formula  symmetry  system  theory  remark  m_e* [m₀]  measured
Mg4TeO7  F-43m  -  DFT (PBEsol)  -  0.29  -
hexagonal ordered MoS0.5Se1.5  P-6m2, No. 187  ε_biax = -1.5% in the (0001) plane  PBE+D3(BJ)  -  0.60  -
InCu7O4  P2/m  +1.5% biaxial strain in the (100) plane  PBE+U  -  0.28  -
orthorhombic ordered Hf0.75Zr0.25O2  Amm2, No. 38  -  DFT (PBEsol)  -  0.82  -
monoclinic SiWO5  Pm, No. 6  ε_biax = +0.5% in the (001) plane  DFT (PBEsol)  doubtful  2.84  -
tetragonal ordered Ga0.5Al0.5P  P-4m2, No. 115  ε_biax = -2.4% in the (100) plane  DFT-LDA  -  0.39  -
rhombohedral ordered Sn0.2Si0.8C  R3m, No. 160  -  TPSS  doubtful: the gap is so narrow that the bands may be inverted  0.29  -
monoclinic In6Se5S  Cm, No. 8  -  rev-vdW-DF2  doubtful: the gap is so narrow that the bands may be inverted  0.05  -
wurtzite CdS  P6_3mc, No. 186  sheared by +6.75% between the [11-20] and [0001] axes  DFT (PBE)  -  0.12  unstrained CdS (P63mc): electron mass = 0.21 m_e (average weighted mass)
InGaAl2Sb4  Pmm2  at 2 GPa  r2SCAN+D4  -  0.15  -
orthorhombic ordered PbS0.5Te0.5  Pmm2, No. 25  ε_biax = +3% in the (100) plane  DFT (PBE)  -  0.14  -
Y2SrTiO6  R32  -  PW91  -  1.09  -
orthorhombic chromium chloride (CrCl2)  Pnn2, No. 34  -2.4% biaxial strain in (001), no Poisson relaxation  DFT (PBEsol)  doubtful  1.45  -
monoclinic ZnAg2C4N4S4  C2/c, No. 15  -  DFT (PBEsol)  -  1.22  -
SnCdGe2N4  Cm  on the lattice of SnZnGe2N4  DFT (PBEsol)  doubtful: the gap is so narrow that the bands may be inverted  0.49  -
GeSb2Se2Te2  -  2D sheet  rev-vdW-DF2  -  0.16  -
monoclinic NiP2  -  ε_biax = -1.6% in the (100) plane  DFT-LDA  doubtful: the gap is so narrow that the bands may be inverted  0.09  -
KTlCl2  P-3m1  on the lattice of KTlBr2  DFT (PBEsol)  -  0.47  -
SbBN2  C2/m  +2.4% biaxial strain in the (100) plane  rVV10  doubtful: the gap is so narrow that the bands may be inverted  0.52  -
rhombohedral Al2Ga2BP5  R3m, No. 160  -  r2SCAN meta-GGA  -  0.22  -
vacancy-ordered double perovskite PtCs2Cl6  -  ε_biax = +0.75% in the (001) plane  WC  -  0.87  -
orthorhombic indium aluminum nitride (InAl2N3)  Cmc2_1, No. 36  ε_biax = -2% in the (001) plane  GLLB-SC  -  0.29  -
Ga3TeSe2  Cm  -3.6% biaxial strain in the (001) plane, other dimensions held  PBE+D3(BJ)  -  0.25  -
MgAl2SnO6  R32  at 8 GPa  DFT (PBEsol)  -  0.33  -
Tl2ClBr  P4/mmm  -  DFT (PBE)  doubtful  0.23  -
tetragonal ordered Sr0.5Ca0.5Br2  P4/nmm, No. 129  -  DFT-LDA  -  0.31  -
orthorhombic lithium silver fluoride (Li3Ag2F5)  Immm, No. 71  +1.6% biaxial strain in (001), no Poisson relaxation  r2SCAN meta-GGA  -  0.93  -
monoclinic Ga2Al7P3As6  Cm, No. 8  -  GLLB-SC  doubtful  0.34  -
orthorhombic sodium lithium sulfide (Na5LiS6)  Amm2, No. 38  ε_biax = +1.6% in the (010) plane  WC  -  0.35  -
orthorhombic Sn2HfSiO8  Cmm2, No. 35  -0.75% [010] uniaxial strain  DFT-LDA  -  0.32  -
monoclinic yttrium scandium aluminum nitride (YSc3Al2N6)  C2, No. 5  ε_biax = +2% in the (001) plane  r2SCAN meta-GGA  -  0.36  -
BaSrZr2O6  Pmm2  +1.5% biaxial strain in the (001) plane  DFT (PBE)  -  0.57  -